First-principles data

amorphous InGaZnO4 with a low mass density of 5.24 g cm⁻³, O atom (bonded to 2 Ga and 1 Zn; 2.69 Å from the defect) at interstitial H (charge +1; as a hydroxyl; nearest metals Ga at 2.4 Å, Ga at 2.5 Å, Ga at 2.5 Å, Ga at 2.6 Å and Zn at 2.8 Å)
functional: r2SCAN
remark: such values missed their lab check; a learned potential made the glass
oxygen-17 quadrupolar coupling C_Q: 5.42 MHz
ηQ: 0.70